First-principles data

[TASK] interstitial C near the interface of SiO₂ on the polar faces of 4H-SiC, 2.1 Å into the amorphous SiO2 from interface 1, the Si face, (0001), of 4H-SiC against SiO2, bonded to 1 O at charge +2, bonded to 1 H + 1 O + 1 Si at charge -1 (remark: one site in one model; one charge is only metastable; the defect moves or rebonds away from this site; the same calculation in HSE06 missed its lab check): thermodynamic transition level ε(+1/0) relative to the 4H-SiC valence band maximum = -0.06 eV, thermodynamic transition level ε(0/-1) relative to the 4H-SiC valence band maximum = 3.34 eV